4H-SiC (space group P6₃mc, no. 186), pair made of the C self-interstitial and C on the Si site (Cᵢ–C_Si), 4H polytype, charge +1, spin 1/2, on the quasi-cubic site of Si, about Cs symmetry, nucleus: C with 3 C at 1.40 to 1.47 Å, part of the defect, 1.4 Å from the atom with the most spin / DFT-HSE06 / isotropic ¹³C hyperfine coupling constant: -22.1 MHz / dipolar part of the ¹³C hyperfine interaction, (A∥ − A_iso)/2: -1.43 MHz / integrated spin magnetization in the atom's Voronoi volume: -0.004 electrons / net s-electron spin within the atom's projector augmented-wave sphere: -0.003 electrons / Np↑ − Np↓ in the atom's PAW sphere: -0.013 electrons
diamond (C), substitutional Nb (Nb_C), charge 0, spin 1/2, about D2d symmetry, nucleus: C with 4 C at 1.49 to 1.56 Å, 2.6 Å from the atom with the most spin, mean of 8 alike / PBEsol on HSE06 geometries / isotropic ¹³C hyperfine coupling constant: 40.4 MHz / dipolar part of the ¹³C hyperfine interaction, (A∥ − A_iso)/2: 1.79 MHz / integrated spin magnetization in the atom's Voronoi volume: 0.017 electrons